## Si-terminated C49-TiSi2(021) surface with one Si atom 5.4 Å below it replaced by Ir, lattice constants in the order a < c < b
rev-vdW-DF2 results
remark: the real surface would probably be partly covered by its own adatoms
Ir z-coordinate relative to the top atoms of the clean slab (positive towards vacuum): -5.54 Å
Ir displacement from the ideal lattice site: 0.36 Å
shortest d(Ir–Si): 2.44 Å
shortest d(Ir–Ti): 2.63 Å
QTAIM charge of Ir: -1.47 e
maximum relaxation distance of any host atom: 0.24 Å

## single Ga interstitial in densified amorphous SiO2, charge state +2, averaged over the lowest-energy site in each cell
DFT-r2SCAN results
remark: the glass is a bond-switching model
atoms-in-molecules (AIM) charge on Ga: 1.42 e
total spin magnetic moment: 1 μ_B

## amorphous InGaZnO4, O atom (bonded to 1 In, 1 Ga and 2 Zn; 3.12 Å from the defect) at an O vacancy (charge +2; the missing O was bonded to 1 In and 2 Zn; nearest metals Zn at 2.0 Å, In at 2.2 Å, Zn at 2.4 Å, Ga at 2.7 Å and Ga at 2.7 Å)
DFT-r2SCAN results
remark: such values missed their lab check; a learned potential made the glass
¹⁷O NMR quadrupolar coupling parameter C_Q: -2.37 MHz
asymmetry parameter η of the electric field gradient tensor: 0.37

## amorphous oxide of Ga and Zn in the atomic ratio 1:5, O atom (bonded to 1 Ga and 3 Zn at 1.83 to 2.44 Å), defect-free, melt-quenched sample 7
r²SCAN with semicore states results
remark: such values missed their lab check; a learned potential made the glass
¹⁷O NMR quadrupolar coupling parameter C_Q: 3.51 MHz

## molybdenum in Im-3m, No. 229, random distribution of Mg on the Mo sublattice, concentration of 3.0 per 100 host sites
DFT-PBEsol results
typical Mg–Mg nearest-neighbor distance: 5.32 Å
typical nearest-neighbor distance from Mg to Mo: 2.74 Å
typical Mo–Mo nearest-neighbor distance: 2.68 Å

## amorphous Al2O3 film on amorphous InGaZnO4, Al atom (bonded to 3 O at 1.73 to 1.74 Å and 1 Cl at 2.18 Å; bonded to the added Cl; 3.9 Å into the amorphous Al2O3 from the interface) at an O vacancy with added Cl (charge +1; 2.1 Å into the amorphous Al2O3 from the interface) in a stack
DFT-HSE06 results
remark: one small model of the interface; includes a wider rearrangement of the stack
ground-state Al partial charge from intrinsic atomic orbitals: 1.28 e

## interstitial In atom in a-SiOₓ (x = 1.75), charge state +1, averaged over the lowest-energy site in each cell
DFT-r2SCAN results
remark: the glass is a bond-switching model
total spin magnetic moment: 0.0 μ_B

## polar orthorhombic HfO2 (space group 29) with cation-site Lu at 6.25% and compensating O vacancies on 1.56% of the O sublattice, (111) film, 0% biaxial strain, Hf30Lu2O63 SQS cell, single domain, axis 1 = long axis, axis 3 ∥ P (fluorite reference)
DFT-r2SCAN results
remark: not checked against measurements
out-of-plane d33,f of a substrate-clamped film: -1.69 pm/V

## the aqueous cleavage of the Hf-O bond of HfF3-OHf(OH)3 (a cluster model of HfO2) by HF, 3 further explicit waters, etchant at 1 mol/L, a path on which the metal first binds the new group
ωB97M-V/SMD//B3LYP-D4 results
remark: this method missed its lab check; the change with temperature is unreliable; the metal has fewer neighbors than in many solids, so may react far more easily than its film; the metal may hold too few waters; ωB97M-V's barriers on metals are below measured ones; forms with a further bridge, which can be much lower, were left out
ΔG‡(80 °C, largest rise from reactants or any earlier minimum): 66.0 kJ/mol
log10 of the Eyring rate constant per bond (s⁻¹) at 80 °C and 1 M etchant: 3.1

## InAl3As4 in P-43m, No. 215, barium incorporated on the aluminum sublattice, atomically ordered alloy
DD-RSH-CAM results
remark: this method missed its lab check
trap level Et − Ev (+1/0): 0.31 eV
trap depth Ec − Et (+1/0): 1.95 eV
trap level Et − Ev (0/-1): 0.91 eV
trap depth Ec − Et (0/-1): 1.35 eV

## P grain-boundary diffusion in the (11-21)[1-100] symmetric tilt GB of HCP Ru
DFT-r2SCAN results
remark: this method missed its lab check
solute segregation energy from the preferred site in bulk ruthenium (negative for binding): -1.16 eV

## gas-phase dissociative electron attachment e⁻ + AsCl2(NHtBu) → AsCl(NHtBu) + Cl⁻
CCSD(T)//ωB97X-D3(BJ) results
remark: not checked against measurements
thermochemical threshold Eth(0 K): -0.21 eV